Computed values

Formula & Symmetry & measured & Theory & Remark & Result \\
\hline
tetragonal Ba$_3$Sn$_2$ & P4$_3$2$_1$2 & - & r²SCAN & signs depend on the cell's orientation & piezoelectric strain coefficient (d14) -8.5 pC/N \\
chalcopyrite ZnGeAs$_2$ & I$\bar{4}$2d & - & r²SCAN & signs depend on the cell's orientation & piezoelectric strain coefficient (d14) -1.7 pC/N; piezoelectric strain coefficient (d36) -3.1 pC/N \\
tetragonal Al$_2$SiSe & I$\bar{4}$2d & - & r²SCAN & signs depend on the cell's orientation & piezoelectric strain coefficient (d14) 4.7 pC/N; piezoelectric strain coefficient (d36) 3.7 pC/N \\
monoclinic Zn$_2$MnTe$_3$ & Cc & - & r2SCAN+rVV10 and PBEsol+U & signs depend on the cell's orientation & piezoelectric strain coefficient (d11) 0.4 pC/N; piezoelectric strain coefficient (d12) -0.4 pC/N; piezoelectric strain coefficient (d13) -0.1 pC/N; piezoelectric strain coefficient (d15) 1.1 pC/N; piezoelectric strain coefficient (d24) 1.6 pC/N; piezoelectric strain coefficient (d26) -0.8 pC/N \\
monoclinic CuBeGaSe$_3$ & Cm & - & r²SCAN & signs depend on the cell's orientation & piezoelectric strain coefficient (d31) 0.0 pC/N; piezoelectric strain coefficient (d32) 1.0 pC/N; piezoelectric strain coefficient (d33) -0.3 pC/N; piezoelectric strain coefficient (d35) -0.7 pC/N \\
hexagonal LiTcO$_4$·3H$_2$O & P6$_3$mc & - & r2SCAN+rVV10 and r2SCAN & signs depend on the cell's orientation & piezoelectric strain coefficient (d15) -1.5 pC/N; piezoelectric strain coefficient (d31) 0.4 pC/N; piezoelectric strain coefficient (d33) 0.8 pC/N \\
orthorhombic Cu$_3$VO$_6$ & Cmc2$_1$ & - & r2SCAN and HSE06 & signs depend on the cell's orientation & piezoelectric strain coefficient (d15) -1.7 pC/N; piezoelectric strain coefficient (d24) -5.0 pC/N; piezoelectric strain coefficient (d31) 4.7 pC/N; piezoelectric strain coefficient (d32) -2.9 pC/N; piezoelectric strain coefficient (d33) -2.7 pC/N \\
tetragonal AgGaGeSe$_4$ & I$\bar{4}$ & - & r2SCAN+rVV10 and r2SCAN & signs depend on the cell's orientation & piezoelectric strain coefficient (d14) 4.5 pC/N; piezoelectric strain coefficient (d15) -0.4 pC/N; piezoelectric strain coefficient (d31) 1.4 pC/N; piezoelectric strain coefficient (d36) 3.5 pC/N \\
tetragonal YCrO$_4$ & I4$_1$22 & - & r2SCAN+U and HSE06 & signs depend on the cell's orientation & piezoelectric strain coefficient (d14) -2.7 pC/N \\
monoclinic NiCr$_3$(PO$_4$)$_4$ & Pm & - & r2SCAN+U and HSE06 & signs depend on the cell's orientation & piezoelectric strain coefficient (d31) 0.5 pC/N; piezoelectric strain coefficient (d32) -0.2 pC/N; piezoelectric strain coefficient (d33) -0.5 pC/N; piezoelectric strain coefficient (d35) 2.7 pC/N \\
hexagonal K$_6$CoSe$_4$ & P6$_3$mc & - & r2SCAN+rVV10 and HSE06 & signs depend on the cell's orientation & piezoelectric strain coefficient (d15) 3.6 pC/N; piezoelectric strain coefficient (d31) 10.2 pC/N; piezoelectric strain coefficient (d33) -26.5 pC/N \\
Pb2B2O5 & P1 & - & r²SCAN & signs depend on the cell's orientation & piezoelectric strain coefficient (d11) -3.3 pC/N; piezoelectric strain coefficient (d12) 0.1 pC/N; piezoelectric strain coefficient (d13) 0.9 pC/N; piezoelectric strain coefficient (d14) 8.9 pC/N; piezoelectric strain coefficient (d15) -2.2 pC/N; piezoelectric strain coefficient (d16) -13.7 pC/N \\
Sr3Ga3NbSi2O14 & P321 & piezoelectric coefficient d14 -0.8 pC/N (Ca3Ga2Ge4O14 type, single crystal) & r²SCAN & signs depend on the cell's orientation & piezoelectric strain coefficient (d11) -4.5 pC/N; piezoelectric strain coefficient (d14) 0.2 pC/N \\
Nb3Sb(PO4)6 & R3 & - & r²SCAN & signs depend on the cell's orientation & piezoelectric strain coefficient (d11) 4.0 pC/N; piezoelectric strain coefficient (d14) 2.5 pC/N; piezoelectric strain coefficient (d15) 3.2 pC/N; piezoelectric strain coefficient (d22) -8.0 pC/N; piezoelectric strain coefficient (d31) -2.0 pC/N; piezoelectric strain coefficient (d33) 2.4 pC/N \\
hexagonal La$_3$AuGeS$_7$ & P6$_3$ & - & r²SCAN & signs depend on the cell's orientation & piezoelectric strain coefficient (d14) -2.5 pC/N; piezoelectric strain coefficient (d15) -6.6 pC/N; piezoelectric strain coefficient (d31) -5.5 pC/N; piezoelectric strain coefficient (d33) 9.4 pC/N \\
CdSb2 & Pna21 & - & r2SCAN+rVV10 and r2SCAN & signs depend on the cell's orientation & piezoelectric strain coefficient (d15) 0.0 pC/N; piezoelectric strain coefficient (d24) -1.8 pC/N; piezoelectric strain coefficient (d31) -0.1 pC/N; piezoelectric strain coefficient (d32) -3.5 pC/N; piezoelectric strain coefficient (d33) 2.8 pC/N \\
rhombohedral MoTeSe & R3m & - & r2SCAN+rVV10 and r2SCAN & signs depend on the cell's orientation & piezoelectric strain coefficient (d15) 4.9 pC/N; piezoelectric strain coefficient (d22) -5.0 pC/N; piezoelectric strain coefficient (d31) -0.6 pC/N; piezoelectric strain coefficient (d33) 10.8 pC/N \\
triclinic VP$_2$S$_6$ & P1 & - & r2SCAN+rVV10 and HSE06 & signs depend on the cell's orientation & piezoelectric strain coefficient (d11) -0.1 pC/N; piezoelectric strain coefficient (d12) -0.5 pC/N; piezoelectric strain coefficient (d13) -1.8 pC/N; piezoelectric strain coefficient (d14) 0.2 pC/N; piezoelectric strain coefficient (d15) 9.1 pC/N; piezoelectric strain coefficient (d16) -8.3 pC/N \\
rhombohedral Ti(SO$_4$)$_2$ & R3 & - & r²SCAN & signs depend on the cell's orientation & piezoelectric strain coefficient (d11) 2.8 pC/N; piezoelectric strain coefficient (d14) -6.2 pC/N; piezoelectric strain coefficient (d15) 2.5 pC/N; piezoelectric strain coefficient (d22) -2.8 pC/N; piezoelectric strain coefficient (d31) -2.8 pC/N; piezoelectric strain coefficient (d33) 5.2 pC/N \\
BaLaBiNiO6 & P1 & - & r2SCAN+U and HSE06 & signs depend on the cell's orientation & piezoelectric strain coefficient (d21) -0.2 pC/N; piezoelectric strain coefficient (d22) 3.5 pC/N; piezoelectric strain coefficient (d23) -0.7 pC/N; piezoelectric strain coefficient (d24) -0.8 pC/N; piezoelectric strain coefficient (d25) 1.4 pC/N; piezoelectric strain coefficient (d26) -4.4 pC/N \\
trigonal MgRhF$_6$ & P312 & - & r2SCAN and HSE06 & signs depend on the cell's orientation & piezoelectric strain coefficient (d14) -7.2 pC/N; piezoelectric strain coefficient (d22) 3.1 pC/N \\
monoclinic Ga$_3$AsTeSe$_2$ & Cm & - & r2SCAN+rVV10 and r2SCAN & signs depend on the cell's orientation & piezoelectric strain coefficient (d31) -0.2 pC/N; piezoelectric strain coefficient (d32) 1.8 pC/N; piezoelectric strain coefficient (d33) 0.8 pC/N; piezoelectric strain coefficient (d35) -2.1 pC/N \\
orthorhombic Ba(OH)$_2$·H$_2$O & Pmc2$_1$ & - & r2SCAN+rVV10 and r2SCAN & signs depend on the cell's orientation & piezoelectric strain coefficient (d15) -5.9 pC/N; piezoelectric strain coefficient (d24) -12.0 pC/N; piezoelectric strain coefficient (d31) -2.6 pC/N; piezoelectric strain coefficient (d32) -4.9 pC/N; piezoelectric strain coefficient (d33) 11.2 pC/N \\
monoclinic AgZnInSe$_3$ & Cm & - & r2SCAN+rVV10 and r2SCAN & signs depend on the cell's orientation & piezoelectric strain coefficient (d11) 4.1 pC/N; piezoelectric strain coefficient (d12) -0.6 pC/N; piezoelectric strain coefficient (d13) -3.3 pC/N; piezoelectric strain coefficient (d15) -3.5 pC/N; piezoelectric strain coefficient (d24) 4.5 pC/N; piezoelectric strain coefficient (d26) -0.1 pC/N \\